First-principles data

DSH gives Cs₂InH₅ in P4/mmm, #123 (+1% strain applied along the [110] axis) a theoretical energy gap of 3.74 eV.
PBEsol predicts that Mg₄TiSnO₈ in P-1, #2 (-1% isotropic strain within the (001) plane) (remark: doubtful) has a harmonic mean of the directional hole effective masses of 2.148 m_0.